Simulation summary

Within r²SCAN, BaZrWO<sub>6</sub> in P-31c, #163 is found to have a Zr quadrupolar coupling constant C<sub>Q</sub> (absolute value) of 9.02 MHz, a highest Zr NQR frequency of 2.71 MHz, a main component V<sub>zz</sub> of the EFG tensor at W of -6.28 ×10²¹ V/m², a (V<sub>xx</sub> − V<sub>yy</sub>)/V<sub>zz</sub> at the W site of 0.00, a main component V<sub>zz</sub> of the EFG tensor at O of -1.88 ×10²¹ V/m² and a (V<sub>xx</sub> − V<sub>yy</sub>)/V<sub>zz</sub> at the O site of 0.56.
Within r2SCAN+rVV10, Y<sub>5</sub>ZnBi<sub>2</sub> in Pnma, #62 is found to have a Bi quadrupolar coupling constant C<sub>Q</sub> (absolute value) of 103 MHz and a highest Bi NQR frequency of 16.2 MHz.
Within r2SCAN+rVV10, C<sub>16</sub>H<sub>12</sub>MnN<sub>2</sub>O<sub>4</sub> in P-1, #2 is found to have a Mn quadrupolar coupling constant C<sub>Q</sub> (absolute value) of 12.4 MHz and a highest Mn NQR frequency of 3.37 MHz.
NaTl<sub>3</sub>Mo<sub>2</sub>O<sub>8</sub> in P-3m1, #164 was studied in r²SCAN, where its Mo quadrupolar coupling constant C<sub>Q</sub> (absolute value) equals 0.704 MHz and its highest Mo NQR frequency equals 0.211 MHz.
LaRh<sub>2</sub>As<sub>2</sub> in I4/mmm, #139 was studied in r²SCAN, where its As quadrupolar coupling constant C<sub>Q</sub> (absolute value) equals 23.9 MHz and its highest As NQR frequency equals 12.0 MHz.
BaMgIrO<sub>6</sub> in P312, #149 was studied in r²SCAN, where its Mg quadrupolar coupling constant C<sub>Q</sub> (absolute value) equals 1.21 MHz, its highest Mg NQR frequency equals 0.357 MHz, its main component V<sub>zz</sub> of the EFG tensor at O equals -9.00 ×10²¹ V/m², its (V<sub>xx</sub> − V<sub>yy</sub>)/V<sub>zz</sub> at the O site equals 0.88, its O quadrupolar coupling constant C<sub>Q</sub> (absolute value) equals 5.57 MHz and its highest O NQR frequency equals 1.50 MHz.
K<sub>2</sub>SrCdF<sub>6</sub> in P2<sub>1</sub>/c, #14 was studied in r²SCAN, where its Sr quadrupolar coupling constant C<sub>Q</sub> (absolute value) equals 12.1 MHz, its highest Sr NQR frequency equals 1.99 MHz, its main component V<sub>zz</sub> of the EFG tensor at Cd equals 1.28 ×10²¹ V/m² and its (V<sub>xx</sub> − V<sub>yy</sub>)/V<sub>zz</sub> at the Cd site equals 0.60.
SrCaAgSi<sub>3</sub> in Fmmm, #69 was studied in r²SCAN, where its Ca quadrupolar coupling constant C<sub>Q</sub> (absolute value) equals 0.172 MHz, its highest Ca NQR frequency equals 0.037 MHz, its main component V<sub>zz</sub> of the EFG tensor at Ag equals 15.3 ×10²¹ V/m² and its (V<sub>xx</sub> − V<sub>yy</sub>)/V<sub>zz</sub> at the Ag site equals 0.01.